DD-r2SCAN run on monoclinic Ga2O3, Cl_O–Mg_Ga center, lowest-energy configuration for each charge state (remark: the supercell may bias an open shell's anisotropy; not checked against measurements) finished: formation energy shift per percent of tensile biaxial (001) strain, q = +1, at EF = EV = -165 meV/%, rate of change of formation energy with axial tensile strain, stress applied along [100] only, charge +1, electron chemical potential at the valence band maximum = -27 meV/%
HSE06 on r2SCAN geometries run on amorphous In-Ga-Zn oxide (In:Ga:Zn = 5:1:6), Zn atom (bonded to 5 O at 1.98 to 2.16 Å), defect-free, quenched sample 7 (remark: such values missed their lab check; a learned potential made the glass) finished: ⁶⁷Zn quadrupolar coupling constant C_Q = 19.7 MHz